Calculated properties

At the hybrid DFT (HSE06) level, a neutral O-site vacancy (VO) (next to 1 Hf and 2 Ti) in HfTi2SiO8 (Cmm2) (periodic cell with 48 atoms) shows a mean outward relaxation of the nearest neighbours around the defect of 0.303 Å and a maximum host-atom displacement Δr_max of 0.421 Å.

At the DFT (r2SCAN) level, a neutral Mg-on-Y antisite (MgY) in SrMg9Y2 (R-3m) (periodic cell with 48 atoms) shows a mean outward relaxation of the nearest neighbours around the defect of -0.001 Å and a maximum host-atom displacement Δr_max of 0.045 Å.

According to DFT (r2SCAN), a neutral Rh-site vacancy (VRh) in MoRh2Co (I4/mmm) (periodic cell with 32 atoms) has a mean outward relaxation of the nearest neighbours around the defect of -0.035 Å and a maximum host-atom displacement Δr_max of 0.056 Å.

According to DFT (r2SCAN), a neutral Au vacancy (site 2 of 4) in Ba2Au5Ge3 (P-4m2) (30-atom cell) has a mean outward relaxation of the nearest neighbours around the defect of 0.009 Å and a maximum host-atom displacement Δr_max of 0.169 Å.